Relaxed structures from a DFT study of cleavage through a sheet of Mg on Mo sites in the (100) plane of Mo (Im-3m); 2.52 Mg per nm² or 1 per 4 primitive cells of the plane, neutral cell, cut between atomic planes 1.58 Å apart

They can include metastable forms, forms that only their symmetry keeps from distorting, and reference structures, such as a clean host or a free molecule. Many lattices were held, and may come from another functional. Learned potentials proposed many of the starting structures, and made any amorphous part.

A slab (1 Mg and 39 Mo atoms), relaxed in r2SCAN with the first 8 atoms held:
40
Lattice="6.3028 0 0 0 6.3028 0 0 0 26.7" pbc="T T F"
Mo 1.576 1.576 12.553
Mo 4.727 1.576 12.553
Mo 1.576 4.727 12.553
Mo 4.727 4.727 12.553
Mo 0 0 14.128
Mo 3.152 0 14.128
Mo 0 3.151 14.128
Mo 3.152 3.151 14.128
Mo 1.4 1.4 6.361
Mo 4.901 1.746 6.362
Mo 4.552 4.551 6.366
Mo 1.746 4.9 6.362
Mo 3.159 0.007 7.798
Mo 3.138 3.138 7.797
Mo 0.008 3.159 7.798
Mo 6.293 6.293 7.801
Mo 1.572 1.571 9.405
Mo 4.729 1.576 9.406
Mo 1.577 4.729 9.406
Mo 4.724 4.723 9.407
Mo 3.149 3.148 10.959
Mo 6.301 3.149 10.964
Mo 3.149 6.301 10.964
Mo 6.299 6.299 10.971
Mo 1.581 1.581 15.72
Mo 4.726 1.577 15.718
Mo 1.578 4.725 15.718
Mo 4.726 4.726 15.718
Mo 3.154 0.002 17.248
Mo 0.002 3.153 17.248
Mo 0.001 0 17.253
Mo 3.153 3.153 17.31
Mo 1.565 1.565 18.894
Mo 4.742 1.566 18.889
Mo 1.567 4.742 18.889
Mo 4.74 4.739 18.89
Mo 3.158 0.012 20.22
Mo 0.013 3.158 20.22
Mo 6.291 6.29 20.236
Mg 3.157 3.157 20.745

A periodic cell of the crystal with a sheet of the guest (MgMo39), relaxed in r2SCAN with its height free:
{"group": "P4/mmm", "cell": {"a": 6.303, "c": 15.774}, "sites": [["Mg", "1d", 0.5, 0.5, 0.5], ["Mo", "1b", 0, 0, 0.5], ["Mo", "2e", 0, 0.5, 0.5], ["Mo", "2g", 0, 0, 0.1003], ["Mo", "2g", 0, 0, 0.2998], ["Mo", "2h", 0.5, 0.5, 0.1004], ["Mo", "2h", 0.5, 0.5, 0.3022], ["Mo", "4i", 0, 0.5, 0.0997], ["Mo", "4i", 0, 0.5, 0.2993], ["Mo", "4j", 0.25, 0.25, 0], ["Mo", "8r", 0.2462, 0.2462, 0.3984], ["Mo", "8r", 0.2501, 0.2501, 0.1996]]}
